First-principles data

| crystal | space group | functional | result |
|---|---|---|---|
| C7H13NO8 | P21 | r2SCAN+rVV10 | number of electrons in occupied 2p states per N atom 3.9; centre of gravity of the occupied N 2p states with respect to the top of the valence band -7.08 eV |
| La6Sn2SbTe3 | C2/m, no. 12 | r2SCAN+rVV10 | number of electrons in occupied 5d states per La atom 2.0; occupied La 5d band centre relative to E_F -2.42 eV; number of electrons in occupied 4f states per La atom 0.1; occupied La 4f band centre relative to E_F -1.77 eV; number of electrons in occupied 5s states per Sn atom 1.4; occupied Sn 5s band centre relative to E_F -6.72 eV |